With DD-r2SCAN, we obtain for a $\mathrm{Pt_{Si}}$ center in zinc-blende Si$_{0.5}$Ge$_{0.5}$ [No. 216] (ordered compound, not a random alloy, M$_{tot}$(q = -1) = 1 μB, M$_{tot}$(q = -2) = 0 μB) (remark: the same atoms are lower as another defect; the spin is unsure; such values missed their lab check) an emission width at 0 K (hole capture at charge -2) of 0.10 eV.
Calculations on the reaction BH3* + Cl* → BH2* + HCl* on Rh(111) precovered with 4.0 Cl per nm² (1.01 nm² cell) with harmonic transition-state theory on r2SCAN+rVV10//rev-vdW-DF2 (remark: the same calculation in rev-vdW-DF2 missed its lab check on clean surfaces' barriers; an adsorbed state may be short-lived; only an estimate, as no saddle converged; the slab's lower magnetic state isn't used) yield a log10 of the backward rate constant in s⁻¹ (300 °C, per site at unit coverages) of 11.6.
Calculations on a $\mathrm{H_{i}}$ center in rhombohedral perovskite lanthanum aluminium oxide (charge -1, atom: O with 2 Al at 1.92 Å and 4 La at 2.45 to 2.95 Å, 2.1 Å from the defect) with r2SCAN ΔSCF (remark: such values missed their lab check) yield a core-level O 1s binding-energy shift (relative to the perfect crystal) of -0.36 eV, an initial-state part of the O 1s shift (relative to the perfect crystal) of -0.23 eV and a final-state (screening) part of the O 1s shift (relative to the perfect crystal) of -0.13 eV.
Calculations on polar orthorhombic Hf$_{0.5}$Zr$_{0.5}$O$_2$ (space group 29) with cation-site Ga at 6.25% and compensating O vacancies on 1.56% of the O sublattice (in-plane cell vectors of the polar phase's (001) plane scaled by +1% biaxial strain, own orientation of lowest energy, one special quasi-random Hf$_{15}$Zr$_{15}$Ga$_2$O$_{63}$ cell) with r2SCAN meta-GGA (remark: not checked against measurements) yield an energy relative to the polar Pca21 film of -4.9 meV per formula unit.
Calculations on an O atom (bonded to 4 In; 3.23 Å from the defect) at interstitial H (charge +1; as a hydroxyl; nearest metals In at 2.4 Å, Zn at 2.5 Å, In at 2.6 Å, Zn at 2.9 Å and In at 3.2 Å) in amorphous indium zinc oxide with an atomic In:Zn ratio of 5:1 with LAK on r2SCAN geometries (remark: such values missed their lab check; a learned potential made the glass) yield a quadrupole coupling C_Q of ¹⁷O of 1.11 MHz.
With transition-state theory on rev-vdW-DF2//r2SCAN+rVV10, we obtain for the reaction MoCl5 → MoCl4* + Cl* on clean molybdenum (110) surface (surface cell area 1.12 nm², p = 10 Pa) (remark: this method missed its lab check on sticking probabilities; a lower, reacted state exists; an upper limit; no saddle was found) a log10 of the reaction probability per collision (250 °C) of 0.0.
Calculations on the gas-phase dissociative ionization e⁻ + Mo(allyl)3 → Mo(allyl)2 + allyl⁺ + 2 e⁻ with r2SCAN-D4//ωB97X-D3(BJ) (remark: not checked against measurements; a ground state's spin is unsure) yield a thermochemical threshold energy at 0 K of 10.76 eV.
Calculations on the reaction N-H* + Ru(PhEt)(Et-chd) → N-Ru(Et-chd)(PhEt·H)* (Ru(PhEt)(Et-chd) = (1-ethyl-1,4-cyclohexadiene)(ethylbenzene)ruthenium) at a full inhibitor layer of acetylacetone (enol) (bound by Hacac + NH2* → C5H7O2* + NH3; 3.4 per nm²), less one molecule per cell, on non-crystalline Si$_3$N$_4$ with 4.3 surface NH$_2$ and 4.3 surface NH per square nanometer (surface cell area 1.16 nm², p = 10 Pa) with transition-state theory on rev-vdW-DF2//r2SCAN+rVV10 (remark: not checked against measurements; a higher saddle may lie on the way; its edge-sharing tetrahedra may be unusually reactive; one patch of a glass that a learned potential made; the product can fall back, so it assumes a further step that takes 1 s; the slab has a lower form; with estimated vibrations) yield a log10 of the net rate per site in s⁻¹, ignoring competing reactions (150 °C) of -40.4, a log10 of the net rate per site in s⁻¹, ignoring competing reactions (250 °C) of -35.7 and a log10 of the net rate per site in s⁻¹, ignoring competing reactions (350 °C) of -32.5.
With HSE06 on r2SCAN geometries, we obtain for a Zn atom (bonded to 4 O; 2.59 Å from the defect) (the lower in coupling of 2 such) at interstitial H (charge -1; as a hydroxyl; nearest metals Zn at 2.3 Å, Zn at 2.3 Å, In at 2.5 Å, Zn at 2.6 Å and Zn at 2.6 Å) in amorphous indium zinc oxide with an atomic In:Zn ratio of 1:5 (remark: such values missed their lab check; a learned potential made the glass; it may ionize in a larger cell; metals trap two of the electrons, and in HSE06 such forms are almost never as stable as charge +1; includes a lasting rearrangement of the glass) a quadrupole coupling C_Q of ⁶⁷Zn of -18.5 MHz.
With r2SCAN+rVV10, we obtain for monoclinic (P21/c) ZrO$_2$ with Y on 6.25% and Ge on 3.12% of cation sites and compensating vacancies on 1.56% of O sites (relaxed lattice parameters and positions (zero stress), one Zr$_{29}$Y$_2$GeO$_{63}$ SQS, no configurational averaging) (remark: not checked against measurements) an energy relative to the polar Pca21 phase of -19.8 meV per formula unit.
Calculations on CFCOH* → CFCO* + H* on Ru(0001) with harmonic transition-state theory on optB88-vdW//rev-vdW-DF2 (remark: the same calculation in rev-vdW-DF2 missed its lab check on barriers) yield a log10 of the forward rate constant in s⁻¹ (200 °C) of 2.5, a log10 of the forward rate constant in s⁻¹ (300 °C) of 4.4, a log10 of the forward rate constant in s⁻¹ (400 °C) of 5.7, a log10 of the backward rate constant in s⁻¹ (300 °C, per site at unit coverages) of 1.7 and a log10 of the reaction probability per collision from the gas (300 °C) of 0.0.
Calculations on CH3N(C)CCHN(CH2)CH2 adsorbed on Ni-terminated δ-Ni2Si(100) (axes b < a < c) with optB88-vdW//rev-vdW-DF2 (remark: the same calculation in rev-vdW-DF2 missed its lab check) yield a formation energy (against CH4(g), NH3(g) and H2(g)) of 8.18 eV.
Calculations on a Mo atom (in MoO2; bonded to 2 O, and to 2 O of the surface) of the adsorbed product of the step O-H* + O-MoO2Cl* → (O)2MoO2* + HCl (earlier: MoO2Cl2 binds at O-H and loses Cl as HCl) on amorphous InGaZnO$_4$ with 6.9 OH groups/nm² (surface coverage 0.86 nm⁻²) with r2SCAN+rVV10 (remark: one small patch, and a learned potential made the glass; the surface is metastable, as it has a lower form; the product may have lower forms) yield a shortest bond length Mo-O of 1.69 Å, a longest bond length Mo-O of 1.73 Å, a shortest bond length Mo-O (to the surface) of 1.84 Å, a longest bond length Mo-O (to the surface) of 1.85 Å and a height above the adsorbate-free surface's top heavy atom of 0.1 Å.
Calculations on an N vacancy in a stack of amorphous HfO2 and amorphous SiO2 between TiN(001) electrodes with 1.7 more O per nm² (in the electrode's outer plane at interface 1 (with the amorphous HfO2), at a site bonded to 5 Ti, 8.6×10¹³ per cm²) with r2SCAN meta-GGA (remark: one site in one model) yield a shortest distance across the vacancy, Ti-Ti of 3.07 Å.
Calculations on the gas-phase ion-pair formation e⁻ + Sc(MeCp)3 → Sc(MeCp)2⁺ + MeCp⁻ + e⁻ with B2GP-PLYP-D3(BJ)//ωB97X-D3(BJ) (remark: not checked against measurements) yield a thermochemical threshold energy at 0 K of 6.49 eV.
With r2SCAN-D4//ωB97X-D3(BJ), we obtain for the gas-phase dissociative electron attachment e⁻ + TiCp(OH)3 → Ti(OH)3 + Cp⁻ (remark: not checked against measurements) a thermochemical threshold energy at 0 K of 1.37 eV.
With ωB97M-V/SMD//B3LYP-D4, we obtain for HF-induced Si–N scission of Si(OSiH$_3$)(NH$_2$)$_2$-NHSiH$_3$ (SiON cluster model) in water (microsolvated by 3 extra waters, 1 mol/L etchant, associative route) (remark: this method missed its lab check; in ωB97M-V/SMD it lies below a neighboring minimum, so is no barrier from that side) a Gibbs energy of the third transition state relative to the separated reactants (H transfer, 25 °C) of -25.9 kJ/mol.
With r2SCAN-D4/SMD//B3LYP-D4 with 12 explicit outer waters, we obtain for the aqueous half-reaction [Ir(OH)6]²⁻ + e⁻ ⇌ [Ir(OH)6]³⁻ (remark: the method's mean absolute error on like measurements is 0.30 V) a standard reduction potential vs SHE of -0.59 V.
With a mean-field microkinetic model on optB88-vdW//rev-vdW-DF2 (worse than guessing on published processes), we obtain for thermal ABC-type ALD of Al$_3$Ti (A = TiCl$_4$, B = Al(CH$_3$)$_2$Cl, C = H$_2$) on Al-terminated Al$_3$Ti(110) (doses: 10 Pa for 2 s then 100 Pa for 10 s then 100 Pa for 10 s, with 5 s purges) (remark: this model missed its lab check; saturation is unsure, as dense layers rebuild the surface; etching, with solid TiC favoured; that may be false, as this functional puts deposition too far uphill) a net Al growth per cycle (300 °C) of -4.1 atoms/nm² and a net Ti growth per cycle (300 °C) of -1.4 atoms/nm².
Calculations on W on Zr's site in ZrO2 [Pca21] with r2SCAN with HSE06 band edges (remark: a further charge may be stable) yield a highest stable charge of 2 e.
Calculations on the gas-phase dissociative ionization e⁻ + Cu(acac)(PH3) → Cu(PH3) + acac⁺ (rearranged) + 2 e⁻ (acac: acetylacetonato) with r2SCAN-D4//ωB97X-D3(BJ) (remark: not checked against measurements) yield a thermochemical threshold energy at 0 K of 12.80 eV.
Calculations on In4PbBi3 [I4/mcm] (r2SCAN structure) with r2SCAN+SOC (remark: without dispersion, so weakly bound layers or chains may lie too far apart) yield a ballistic conductance per area (across the (001) plane) of 0.143 ×10¹⁵ S/m², a ballistic conductance per area (across the (100) plane) of 0.239 ×10¹⁵ S/m², a ballistic conductance per area (across the (110) plane) of 0.227 ×10¹⁵ S/m², a ballistic conductance per area (across the (101) plane) of 0.218 ×10¹⁵ S/m² and a ballistic conductance per area (across the (111) plane) of 0.216 ×10¹⁵ S/m².
Calculations on As on Ge's site next to a vacancy of O in rutile GeO2 [P42/mnm] (in its lowest form at each charge) with HSE06 hybrid DFT (remark: the pair may not be bound; its two charges lie on unlike sites or axes; not checked against measurements) yield a transition level above the valence band top at a hydrostatic volume change of -1.5% (+3/+1) of 1.517 eV, a transition level above the valence band top at a hydrostatic volume change of +1.5% (+3/+1) of 1.545 eV, a transition level above the valence band top at -2% biaxial strain in the (001) plane (+3/+1) of 1.556 eV, a transition level above the valence band top at +2% biaxial strain in the (001) plane (+3/+1) of 1.577 eV, a transition level above the valence band top at -1% strain under uniaxial stress along [100] (+3/+1) of 1.537 eV and a transition level above the valence band top at +1% strain under uniaxial stress along [100] (+3/+1) of 1.539 eV.
Calculations on an O atom (bonded to C, and to Hf of the surface) of intact adsorbed CF3COOH on amorphous HfO$_2$ with 6.7 OH groups/nm² (surface coverage 0.84 nm⁻²) with r2SCAN on r2SCAN+rVV10 geometries (remark: one small patch, and a learned potential made the glass; at best metastable, as a reacted form is lower; a bond of the surface opens) yield a Bader charge of O (ground state) of -1.29 e, a Bader charge of O (with the core hole, counting its charge) of -0.73 e and an adsorbate's gain of Bader electrons with the core hole (which overstates the charge transfer) of 0.30.
With DFT (PBEsol), we obtain for the band of the Si-Si stretch of SiH bonded to Ge and two Si (mixed with the motion of the slab's own bonds; one mode per cell) at the reacting site after the step SiH2* → SiH* + H* (bridging neighbouring atoms of two dimers in one row (Si and Ge)) on otherwise clean Si(001)-2×1 (2.4 nm² cell) (remark: not checked against measurements; the product may have lower forms; rough, from few k-points) an infrared intensity (per cell, summed over both in-plane directions) of 52 km/mol.
With r2SCAN on r2SCAN+rVV10 geometries, we obtain for the reaction Si-O + HCl → Si-Cl + H-O of one molecule with one Si-O bond in amorphous SiO$_2$ containing one OH for every six silicon atoms (simulated as Si$_{36}$O$_{75}$H$_6$) (a single typical 1.64 Å bond between the attacked Si (bound to 4 O) and the leaving O (bound to 2 Si, bond angle 132°)) (remark: not checked against measurements; the glass is a bond-switching model; includes a lasting rearrangement of the glass) an energy of the molecule beside the bond before it reacts (relative to the free gas and the empty glass) of -0.02 eV.
With rev-vdW-DF2, we obtain for the transition state for diffusion of Cl into the Si-terminated NiSi2(111) surface (2.0 Cl atoms/nm², between its most stable site on the surface and that up to 2.58 Å deep) (remark: the saddle leads to a state with a displaced host atom) a largest displacement of a host atom of 1.38 Å and a strain energy of the host lattice of 3.69 eV.
Calculations on the intermediate in the aqueous cleavage of the Ga-N bond of Ga(OH)2(H2O)-NHGa(OH)2(H2O) (a cluster model of GaN) by H2SO4 (3 further explicit waters, etchant at 1 mol/L, its parts already together, a path on which the metal first binds the new group; at this point: with the bond whole and a new group other than water on the metal) with ωB97M-V/SMD//B3LYP-D4 yield a Ga-N Wiberg bond order (bond to the leaving group) of 0.53, an intrinsic atomic orbital charge on the central Ga of 1.33 e and an intrinsic atomic orbital charge on the leaving N of -0.95 e.
Calculations on a vacant O site near the interface of orthorhombic-phase Hf$_{0.5}$Zr$_{0.5}$O$_2$(100) on amorphous SiO$_2$ (4.4 Å into the amorphous SiO2 from interface 1, at a site bonded to 2 Si, Fermi level at the VBM of orthorhombic Hf0.5Zr0.5O2, against O2 molecules) with HISS (remark: one site in one model; not checked against measurements) yield a formation energy (charge +1) of 1.32 eV and a formation energy (charge 0) of 6.31 eV.
With DFT (PBEsol), we obtain for wurtzite AlN with Cr on 33.3% of the cation sites (stress-free, one quasi-random Al32Cr16N48 cell) (remark: not checked against measurements) a lattice constant a of 3.146 Å and a lattice constant c of 4.984 Å.
With rev-vdW-DF2, we obtain for Ta((CH3)3CN)(N(CH3)2)2N adsorbed on N-terminated ε-TaN(10-11) a net Bader charge on the adsorbate of -1.01 e, a work function change on adsorption (one adsorbate per 1.96 nm²) of -0.60 eV and a highest harmonic wavenumber of the adsorbate of 3062 cm-1.
With RPBE, we obtain for a single Ru adatom on one layer of pseudomorphic Ag on W(110) (remark: the same calculation in r2SCAN+rVV10 missed its lab check on metal adatoms; the clean slab's structure differs between functionals; the added element's arrangement is assumed) an adsorption energy from the free atom (negative if bound) of -2.460 eV.